Computed values

| crystal | symmetry | system | theory | remark | zero phonon line (electron capture at charge -2) [eV] | relaxation energy (electron capture at charge -2) [eV] | mean phonon energy (electron capture at charge -2) [meV] | lower bound on the Huang Rhys factor (electron capture at charge -2) | classical barrier to nonradiative capture (electron capture at charge -2) [eV] | emission width at 300 K (electron capture at charge -2) [eV] |
|---|---|---|---|---|---|---|---|---|---|---|
| orthorhombic Si2CN4 | Aea2 | Li_Si defect | r2SCAN with HSE06 band edges + a polaron self-interaction correction | an unsure finite-size correction | 2.36 | 0.79 | 111 | 7.1 | 0.78 | 0.71 |